First-principles data

| Crystal | Case | Method | Mo–O distance to the leaving group [Å] | Imaginary-mode frequency ν_i (magnitude) [cm-1] | d(Mo–F) of the forming bond [Å] | Bond angle between the attacking and departing groups [degrees] |
|---|---|---|---|---|---|---|
| the first transition state in the aqueous cleavage of the Mo-O bond of MoO2(OH)-OMoO2OH (a cluster model of MoO3) by HF | no further explicit waters, etchant at 1 mol/L, a path on which the metal first binds the new group; at this point: Mo-F forms and H transfer | B3LYP-D4/C-PCM | 1.989 | 453 | 2.235 | 79 |